GaN:Lu (33.3 cat%), layered hexagonal structure with the layers fixed flat (lattice-matched in plane to wurtzite (0001), biaxially strained by -2%, one SQS supercell (Ga32Lu16N48)) was studied in LDA (remark: not checked against measurements), where its energy relative to the wurtzite film equals 446.3 meV per formula unit.